Benchmark for K3Mn2O8 (R-3m)

### Lattice constant c
| source | value | notes |
|---|---|---|
| DFT-r2SCAN | 21.17 Å | calculated |
| expt. | 21.349 Å | hexagonal, Ba3(AsO4)2 type, X-ray diffraction |

### Lattice constant a
| source | value | notes |
|---|---|---|
| DFT-r2SCAN | 5.715 Å | calculated |
| expt. | 5.772 Å | hexagonal, Ba3(AsO4)2 type, X-ray diffraction |